DFT results

formula & symmetry & case & method & remark & ΔEf [eV/atom] \\
\hline
SmSF & #129 & - & SevenNet-l3i5 (machine-learned potential) & - & -3.04 \\
BaSn & #194 & - & DFT (LDA) & doubtful: it includes the strain energy of another functional's geometry & -0.52 \\
In4Al2Sb3As3 & #115 & - & DFT-HSE06 & doubtful: it includes the strain energy of another functional's geometry & -0.31 \\
Ba2MnO4 & #139 & - & DFT-r2SCAN & - & -2.70 \\
MnIr2 & #12 & - & AM05 & not the ground state; doubtful: it includes the strain energy of another functional's geometry & -0.15 \\
Y8C2BiPb3 & #38 & - & DFT-HSE06 & doubtful: it includes the strain energy of another functional's geometry & -0.80 \\
In2Ga2B4AsP7 & #1 & ordered P1 structure with 25% unlike-atom pairs & DFT-r2SCAN & - & -0.17 \\
Sc2Ni4AlSi3 & #115 & - & DFT-PBEsol & - & -0.81 \\
ordered CaAl1.5Ga0.5Te4 & #5 & - & LAK & doubtful: it includes the strain energy of another functional's geometry & -0.78 \\
CuInGe2O6 & #146 & - & DFT-PBEsol & - & -1.47 \\
CaZn2Ga & #166 & - & DFT-PBEsol & - & -0.23 \\
Ca2ScRuO6 & #12 & - & DFT-PBEsol & - & -2.57 \\
MnPtPdNi5 & P4/mmm & - & DFT-PBEsol & - & -0.03 \\
SrCoAl2 & #11 & - & PET-OMat-S (machine-learned potential) & - & -0.29 \\
CaPb4Te5 & #87 & - & SCAN & doubtful: it includes the strain energy of another functional's geometry & -0.67 \\
PbTa6C3Ge4 & #160 & - & DFT-PBEsol & - & 0.50 \\